monoclinic SnSi₅Ge₅C [Pm], +1% [100] uniaxial strain | GGA-PBEsol | density of states within about 0.4 eV of the Fermi level: 0.123 states/eV per atom | energy relative to the unstrained cell: 0.703 meV/atom | uniaxial stress, positive in tension: 1.056 GPa